When the GaIrSc (100) surface [Pnma] (6.3 Å thick film) is calculated with optB86b-vdW, the work function is 3.36 eV.
When the Au2Ga2HfLa (11-20) surface [P-6m2] (6.7 Å thick film) is calculated with r²SCAN, the work function is 4.01 eV.